DFT results

formula & space group & system & theory & electronic DOS in a window of about ±0.2 eV centered on the Fermi energy [states/eV per atom] \\
\hline
Mo & Im-3m & (110) surface, 11.1 Å film & GGA-PBEsol & 0.792 \\